Computed values

Within PBE0-D3(BJ)//ωB97X-D3(BJ), the gas-phase dissociation GeCl3(OEt) → GeCl3 + OEt (remark: not checked against measurements; a structure keeps a stray imaginary mode) is found to have a D_0 of 3.40 eV.
Within B2GP-PLYP-D3(BJ)//ωB97X-D3(BJ), the gas-phase dissociation IrMeCl2 → IrMeCl + Cl (remark: not checked against measurements; a ground state's spin is unsure) is found to have a D_0 of 3.61 eV.
Within B2GP-PLYP-D3(BJ)//ωB97X-D3(BJ), the gas-phase dissociation ZrCl(OMe)3 → ZrCl(OMe)2 + OCH3 (remark: not checked against measurements) is found to have a D_0 of 4.97 eV.
Within CCSD(T)//ωB97X-D3(BJ), the CoCl + NH2 dissociation channel of the isolated CoCl(NH2) molecule (remark: not checked against measurements; spin-contaminated) is found to have a D_0 of 3.61 eV.